First-principles data

PBE0 gives InCsSeTe [Pmm2, no. 25] (same cell size and shape as CsBiSeTe) a computed band gap Eg of 1.44 eV.
PBE predicts that HfZrNbN3 [I4mm] (+0.8% biaxial strain in the (001) plane) has a (001) out-of-plane strain of -0.360 %.